At the HISS+SOC level, the (100) surface plane of ZrNiCuSi<sub>2</sub> [I-4m2] (7.4 Å film) shows a WF of 4.46 eV. At the HSE level, the (110) surface plane of LaYAl<sub>2</sub> [P4/mmm] (15.5 Å film) shows a WF of 3.02 eV. At the rev-vdW-DF2 level, a (11-20) film of Y4PdCu2Zn (about 7 Å thick ({110} on the underlying cubic axes)) shows a WF of 3.54 eV. According to GGA-PBEsol, the (0001) surface plane of Ta<sub>3</sub>W [R-3m] (3.8 Å film) has a WF of 3.87 eV.